## Ca4Al5NiO13 (P1, #1), dopants on nearby sites
HSE06 results
shortest Ni–Ni distance: 3.156 Å

## Sb2S2Te (R-3m, #166), 2D sheet, 3 ML
HSE06+D3 results
computed band gap: 1.4 eV

## CaPd4Ga2Al (R-3m, #166)
AM05 results
density of states N(E) averaged over approximately EF ± 0.2 eV: 0.391 states/eV per atom

## ScTiSi (P4/nmm, #129), (001) facet, thickness t = 21.5 Å
optPBE-vdW results
computed band gap: 0.0 eV